LDA run on Co2PdNi (Cmmm) (remark: doubtful: it includes the strain energy of another functional's geometry) finished: formation enthalpy = 0.11 eV/atom
PET-OMAD-S (machine-learned potential) run on W2MoN3 (Imm2), Imm2 order with 42% unlike pairs finished: formation enthalpy = -0.38 eV/atom
PBEsol run on CsTlH2 (R-3m) finished: formation enthalpy = 0.14 eV/atom
PBEsol run on YAlN2 (R-3m) finished: formation enthalpy = -1.42 eV/atom
vdW-DF-cx run on GaSb3Se2Te4 (Cm) finished: formation enthalpy = -0.21 eV/atom
PBE run on Ga7N3As3P (R3m) finished: formation enthalpy = -0.09 eV/atom
PBE+D4 run on BiSe (Fm-3m) (remark: doubtful: it includes the strain energy of another functional's geometry) finished: formation enthalpy = -0.19 eV/atom; vs measured: BiSe (P-3m1): formation enthalpy = -46.1 kJ/mol (298.15 K)
r2SCAN+rVV10 run on ZrTaNbSi6 (P2) (remark: doubtful: it includes the strain energy of another functional's geometry) finished: formation enthalpy = -0.52 eV/atom
LDA run on CdAl4As4S (R3m) (remark: doubtful: it includes the strain energy of another functional's geometry) finished: formation enthalpy = -0.52 eV/atom
LDA run on Pt3Ni3GeSi2 (P-6) (remark: doubtful: it includes the strain energy of another functional's geometry) finished: formation enthalpy = -0.57 eV/atom
rSCAN run on BaSnO3 (P63/mmc) (remark: doubtful: it includes the strain energy of another functional's geometry) finished: formation enthalpy = -2.28 eV/atom
WC run on CoCuAl4 (P4/mmm) (remark: doubtful: it includes the strain energy of another functional's geometry) finished: formation enthalpy = -0.23 eV/atom
WC run on Hf2TiMoSi2 (P21/m) (remark: doubtful: it includes the strain energy of another functional's geometry) finished: formation enthalpy = -0.76 eV/atom
LDA run on L12 Fe3Ge finished: formation enthalpy = -0.13 eV/atom
PBEsol run on Sc2GaAlN4 (Imm2) finished: formation enthalpy = -1.33 eV/atom
MS2 run on Au3Ag2In2Sn3 (Pm) (remark: doubtful: it includes the strain energy of another functional's geometry) finished: formation enthalpy = -0.06 eV/atom